DFT results

crystal, symmetry, method, remark, result
delta-Cr, -, rSCAN, -, mean density of states in a window of roughly ±0.2 eV centred on EF 0.567 states/eV per atom
BaSn, P63/mmc, LDA, doubtful, mean density of states in a window of roughly ±0.2 eV centred on EF 1.059 states/eV per atom; mean carrier speed at the Fermi energy 3.777 10⁵ m/s